| compound | symmetry | method | calculated Eg [eV] |
|---|---|---|---|
| NaReO4 | Cmcm | r²SCANh | 5.77 |